First-principles data

[transition-state theory on optB88-vdW//r²SCAN+rVV10] clean Ru(0001), HfCl4 adsorbed on a full inhibitor layer of (dimethylamino)dimethyl(octyl)silane (bound by SiMe2(nOct)(NMe2) → SiC12H28N* + ½ H2; 1.9 per nm²), supercell area 1.57 nm², p_gas = 10 Pa (remark: not checked against measurements; it binds more strongly between the inhibitors; the inhibitors move aside, over an unknown barrier; with estimated vibrations): log10 of the equilibrium fractional coverage by the intact molecule, ignoring reactions (250 °C) = -4.6
[transition-state theory on r²SCAN+rVV10] clean Cu(100), MoCl5 adsorbed on a full inhibitor layer of (dimethylamino)trimethylsilane (bound by SiMe3(NMe2) → SiC5H14N* + ½ H2; 2.0 per nm²), less one molecule per cell,, supercell area 1.01 nm², p_gas = 10 Pa (remark: not checked against measurements; with estimated vibrations): log10 of the equilibrium fractional coverage by the intact molecule, ignoring reactions (400 °C) = 0.0
[transition-state theory on r²SCAN+rVV10] clean Mo(110), tris(tert-butoxy)(hydroxy)silane adsorbed on a full inhibitor layer of butanethiol (bound by BuSH → C4H9S* + ½ H2; 5.9 per nm²), less one molecule per cell,, supercell area 1.54 nm², p_gas = 10 Pa (remark: not checked against measurements; with estimated vibrations): log10 of the equilibrium fractional coverage by the intact molecule, ignoring reactions (250 °C) = -9.2
[transition-state theory on ωB97M-V//r²SCAN+rVV10] hydroxylated monoclinic ZrO2 (-111) surface with a bridging OH density of 4.5 nm⁻², bis(acetylacetonato)dioxomolybdenum adsorbed, supercell area 1.33 nm², p_gas = 10 Pa (remark: not checked against measurements; includes a rearrangement of the surface): log10 of the equilibrium fractional coverage by the intact molecule, ignoring reactions (250 °C) = 0.0